DFT results

Formula	Space group	System	Method	Phonon frequency below which 50% of the heat is carried [cm⁻¹]	Phonon frequency below which 90% of the heat is carried [cm⁻¹]
Y2Se3	Fddd, orthorhombic	at 300 K	r2SCAN+rVV10	38	100